DFT results

Calculations on the point defect Tl_Si (site 3 of 3) in orthorhombic BaSi2 (No. 62) (1 of 16 replaced) with rSCAN yield a calculated E_LUMO − E_HOMO of 0.156 eV. With HSE, we obtain for tetragonal NbGdO4 (No. 141) a largest local magnetic moment (spin contribution) of 6.845 Bohr magnetons. With r²SCAN+rVV10, we obtain for the monoclinic SrS2 (010) surface (No. 15) (11.2 Å thin film) a conduction band minimum below the vacuum level of 2.89 eV. With LDA, we obtain for a neutral Se-on-Tl antisite in Ni2TlSe2 (I4/mmm) (25-atom cell, from the pure elements) (remark: doubtful: it includes the strain energy of another functional's geometry) an energy of formation of 1.18 eV. With r²SCAN+rVV10+SOC, we obtain for the neutral point defect V_La in tetragonal Al4ZnCu3La2 (No. 115) (relative to the pure elements, supercell of 30 atoms) (remark: doubtful: it includes the strain energy of another functional's geometry) an energy of formation of 4.49 eV. Calculations on the neutral point defect V_Te (next to 4 Zn) in trigonal Zn4Cd4S5Te3 (No. 156) (relative to the pure elements, supercell of 48 atoms) with vdW-DF2 (remark: doubtful: it includes the strain energy of another functional's geometry) yield an energy of formation of 1.48 eV. With GGA-PBEsol, we obtain for orthorhombic Hg2CdSSe2 (No. 36) a cell volume per atom of 27.6 Å3/atom. Calculations on the neutral point defect V_At in a sheet of LaOAt (calculated in a cell of 24 atoms) with r²SCAN yield a total magnetization of the cell of 1 Bohr magnetons and a largest local magnetic moment (spin contribution) of 0.050 Bohr magnetons. Calculations on the monoclinic AlGaTe3 (010) surface (No. 9) (18.9 Å thin film) with LAK yield an ionization potential (IP) of 5.11 eV. Calculations on a (100)-oriented slab of MgRb2HF3 (thickness ≈ 10 Å, indexed as {100} in the underlying tetragonal cell, K substituted for the outermost Rb) with GGA-PBEsol yield a vertical distance between the top and bottom atoms of 8.192 Å and a distance from a substituent to the closest unsubstituted atom of the slab of 2.693 Å. Calculations on the (11-20) surface of PtNi3 (R-3m) (6.5 Å film) with HSE yield a net magnetization of 0.84 μB/atom. With optB88-vdW, we obtain for the neutral point defect V_Ag in hexagonal Ag3Pd2Mg3 (No. 189) (relative to the pure elements, supercell of 24 atoms) (remark: doubtful: it includes the strain energy of another functional's geometry) an energy of formation of 0.80 eV. With GGA-PBEsol, we obtain for Hg substituting for B (next to 2 As and 2 Sb) in B5P2As2Sb (Imm2) (1 in 25) (remark: doubtful: the moment doesn't fit the electron count, so bands are partly filled on this k-mesh) a total magnetization of the cell of 0.546 Bohr magnetons and a largest local magnetic moment (spin contribution) of 0.038 Bohr magnetons. Calculations on the point defect Sc_Ca in rhombohedral Cu3CaSe3 (No. 148) (1 of 4 replaced) with LDA (remark: doubtful: it includes the strain energy of another functional's geometry) yield a substitution energy E_sub of -0.30 eV. Calculations on trigonal Ir2HfSc2 (No. 164) with LDA yield a density of states N(E) averaged over approximately EF ± 0.2 eV of 0.598 states/eV per atom. Calculations on the (110) surface of Au5Cu3 (P4/mmm) (10.0 Å film) with HSE (remark: doubtful: it includes the strain energy of another functional's geometry) yield a specific surface energy of 1.08 J/m². With rev-vdW-DF2, we obtain for monoclinic Hf2ZrSeS5 (No. 8) (remark: doubtful) an electron effective mass of 0.57 m₀. With r²SCAN+SOC, we obtain for the (101) surface of Sc3Pt2In (P4/mmm) (6.3 Å film) (remark: doubtful: it includes the strain energy of another functional's geometry) a specific surface energy of 1.54 J/m². With HSE, we obtain for the point defect Fe_Mn in rhombohedral Ge2MnSe4 (No. 166) (1 of 4 replaced) a total magnetization of the cell of 15.42 Bohr magnetons and a largest local magnetic moment (spin contribution) of 4.237 Bohr magnetons. Calculations on the (100) surface of CsK2OsO4 (I-4m2) (6.4 Å film) with HSE yield a conduction band minimum below the vacuum level of 2.00 eV. With r²SCAN, we obtain for Br substituting for S (site 3 of 5) in MgZn7S5Se3 (Cm) (1 in 10) a substitution energy E_sub of 2.18 eV. Calculations on the neutral point defect O_i in tetragonal MnSrP (No. 129) (relative to the pure elements, supercell of 24 atoms) with GGA-PBEsol yield an energy of formation of -4.36 eV. Calculations on the hexagonal InPdLa (10-10) surface (No. 189) (6.6 Å thin film) with PET-OMat-S (machine-learned potential) yield a specific surface energy of 0.90 J/m². Calculations on the (110) surface of Hf2AgCu (P4mm) (9.4 Å film) with MACE-MPA-0 (machine-learned potential) yield a specific surface energy of 1.55 J/m². Calculations on Sb substituting for Ca (site 2 of 3) in SrCa3Hf4O12 (Pm) (1 in 6) with r²SCAN yield a calculated widest DOS gap near the Fermi level EF of 2.252 eV and a calculated E_LUMO − E_HOMO of 1.366 eV. With PBEsol+DMFT, we obtain for a neutral Ba vacancy in Ba3Fe3Si2TaO14 (P321) (46-atom cell) (remark: not the ground state) a max. long-lived d moment (PM state) of 4.670 Bohr magnetons and a maximum instantaneous local moment of a d shell of 4.700 Bohr magnetons. With HSE, we obtain for the point defect Zn_Tl in orthorhombic PdTl2Cl3Br (No. 38) (1 of 8 replaced) a calculated E_LUMO − E_HOMO of 0.000 eV. With r²SCAN, we obtain for the orthorhombic SnMgSr (010) surface (No. 62) (7.3 Å thin film) a conduction band minimum below the vacuum level of 3.47 eV. Calculations on the (110) surface of Ti2CrRh (P4/mmm) (6.4 Å film) with GGA-PBEsol yield a specific surface energy of 2.60 J/m². Calculations on a neutral Sb-on-Ge antisite in Hf2GeSb (P63/mmc) (32-atom cell) with r²SCAN yield a density of states N(E) averaged over approximately EF ± 0.4 eV of 0.423 states/eV per atom. With r²SCAN, we obtain for the tetragonal Mo3Nb2Ta (101) surface (No. 123) (6.1 Å thin film) an electron work function of 3.73 eV. Calculations on Sc5Co4Ga (P4/mmm) with GGA-PBEsol yield a formation energy of -0.42 eV/atom.